First-principles data

At the DD-PBE0 on HSE06 geometries level, the F<sub>O</sub>-Hf<sub>Zr</sub> complex in monoclinic ZrO<sub>2</sub> (charge 0, spin 1/2, on the O site with 3 Zr at a mean 2.09 Å, about C1 symmetry, nucleus: Zr with 6 O at 2.12 to 2.26 Å and 1 F at 2.23 Å, with the most spin) (remark: not checked against measurements) shows a quadrupole interaction constant eQV_zz/h for zirconium-91 of -36.5 MHz.